orthorhombic W₅TaMo₃ in No. 44 by EAM (force field) → Hill-averaged shear modulus G_H 132.6 GPa, aggregate Young's modulus Y (VRH) 343.2 GPa, highest Gamma-point phonon wavenumber of the calculated cell 239.6 cm-1, E_mix (ref. W₅Mo₄ and W₅Ta₄, both I4/mmm) -13.27 meV/atom, Poisson's ratio (Voigt–Reuss–Hill average) 0.295, polycrystalline longitudinal sound velocity 5.339 km/s
orthorhombic PbSnTe₂ in No. 51, neutral Sn_Pb, 32-atom cell, from the pure elements by AM05 (remark: doubtful: it includes the strain energy of another functional's geometry) → E_form 0.28 eV
rock-salt NbC in No. 225 by rev-vdW-DF2 → N(E) within ~0.4 eV of E_F 0.359 states/eV per atom
cubic ordered Mg₁.₅Cd₀.₅Ge in No. 224 by PET-OMat-S (machine-learned potential) → Hill-averaged shear modulus G_H 25.23 GPa, aggregate Young's modulus Y (VRH) 63.56 GPa, highest Gamma-point phonon wavenumber of the calculated cell 270.2 cm-1, E_mix (ref. Mg₂Ge and Cd₂Ge, both Fm3̄m) -2.353 meV/atom, Poisson's ratio (Voigt–Reuss–Hill average) 0.260, polycrystalline longitudinal sound velocity 4.377 km/s
DyAsO4 in I41/amd by r2SCAN → maximum local spin moment 4.849 μ_B
monoclinic Fe₄Pt₃Cu₂ in No. 12 by EAM (force field) → elastic-constant Debye temperature T_D 244.8 K
orthorhombic Co₂NiCuAl₄ in No. 38, Ga_Al (site 1 of 2), 1 in 16 by HISS → N(E) within ~0.4 eV of E_F 0.204 states/eV per atom
monoclinic CrCo₅ in No. 8, (010) facet, 4.9 Å film by optB88-vdW (remark: doubtful) → N(E) within ~0.2 eV of E_F 1.400 states/eV per atom, spin polarization around the Fermi energy -40.67 %, maximum local spin moment 1.702 μ_B
monoclinic Y₄PdNi in No. 15, (001) facet, 5.1 Å film by r2SCAN → surface energy 0.97 J/m²
orthorhombic La₃YSb₄ in No. 65 by MVS → N(E) within ~0.4 eV of E_F 0.081 states/eV per atom
trigonal TaPt₂Se₆ in No. 164, Bi_Ta, 1 in 4 by r2SCAN+D3(BJ) → length of lattice vector a 3.714 Å, lattice constant c 16.84 Å, average distance from the dopant site to its 6 nearest neighbors 2.804 Å, volume change per atom 1.346 %
SnAs in P63/mmc, (10-10) surface, 6.9 Å film by r2SCAN+D3(BJ) → E_vac − E_F 4.82 eV